Calculated properties

compound & case & method & remark & result \\
\hline
vacant O site near the boundary between non-crystalline SiO2 and non-crystalline InGaZnO4 (model 2) & interface 1, depth 1.7 Å into a-SiO2, 2 silicon neighbors & TASK & one site in one model; a metastable level in HSE06; a nearby site is lower; a lower state of another sort isn't counted; includes a wider rearrangement of the stack; not converged with the cell's size; the same calculation in HSE06 missed its lab check & (+2/+1) charge transition level above the a-InGaZnO4 VBM 1.88 eV; (+1/0) charge transition level above the a-InGaZnO4 VBM 0.72 eV \\
BuSH adsorbed on bare Rh(111) & coverage 1.01 per nm², reacted: split into C4H9S (on Rh) and H (on Rh), 1 S-H bond opened & vdW-DF2 & the same calculation in r2SCAN+rVV10 missed its lab check; other products may be lower & reactive chemisorption energy, gas-phase reference (negative = exothermic) -1.73 eV \\